First-principles data

## CaLaAgS2Se (Cmcm)
hybrid DFT (HSE06) results
formation energy from the elements: -1.71 eV per atom